Computed values

| Compound | Case | Theory | Remark | Zn 2p3/2 core-level binding energy (CLBE, from the surface's pre-adsorption vacuum level, aligned to one measured peak) [eV] |
|---|---|---|---|---|
| hydroxylated wurtzite ZnO(0001) surface with 5.6 OH per nm² in bridge sites | surface Zn atom (bonded to 3 O, and to O of the adsorbate; 1.2 Å below the adsorbate-free surface's top heavy atom) beside the adsorbed product of the step O-H* + AlMe2(OiPr) → O-AlMe(OiPr)* + CH4, adsorbed at an areal density of 0.92/nm² | HSE06 ΔSCF on r2SCAN+rVV10 geometries | its lab check passed, but had no case like this; the slab has an unscreened polarization field; the slab's own field lowers the top's lines by roughly 0.2 eV against the substrate's; its calibration, in a metal, may not carry over; the product may have lower forms | 1024.57 |